Within r2SCAN (VASP), Ir replacing Au at the coherent twin interface with (111) twin plane in gold (Au) (Fm-3m) is found to have a net atomic charge of Ir from Bader analysis, site nearest the fault plane of 0.0 e, a closest iridium–gold contact at the position nearest the plane of the fault of 2.881 Å, an off-center displacement of Ir at the site closest to the fault plane of 0.00 Å, a Bader charge of Ir far from the fault of 0.0 e, a d_min(Ir–Au) far from the fault of 2.873 Å and an Ir off-site displacement (far from the fault plane) of 0.00 Å.
Within r2SCAN, an extra Ir atom in amorphous Al2SiO5 (charge 0, mean over cells) (remark: a learned potential made the glass) is found to have a Bader charge of Ir at the start of migration of -0.29 e, a M_tot (initial state of migration) of 1 μB, a dNN(Ir) in the initial state of migration of 2.01 Å and a network deformation energy of the glass in the initial configuration of the diffusion hop of 2.69 eV.
Ir migration by the interstitial mechanism in HfC (Fm-3m) was studied in r2SCAN, where its iridium Bader net charge in the minimum-energy state equals -1.33 e, its Ir magnetic moment in the lowest-energy configuration equals 0 μB, its relaxation volume Ω_rel of the lowest-energy state equals 23.3 Å³, its shortest Ir–C interatomic distance in the most stable configuration equals 2.06 Å and its shortest Ir–Hf interatomic distance in the most stable configuration equals 2.53 Å.